First-principles data

compound	space group	functional	result
MgHf2	R-3m	r²SCAN	V/N 23 Å³/atom
MoCoIr2	P4/mmm, No. 123	GGA-PBEsol	density of states within about 0.4 eV of the Fermi energy 0.967 states/eV per atom; Voigt–Reuss–Hill shear modulus 192.2 GPa; E_VRH 484.9 GPa; elastic modulus C11 541.7 GPa; elastic modulus C12 237.4 GPa; elastic modulus C13 239.4 GPa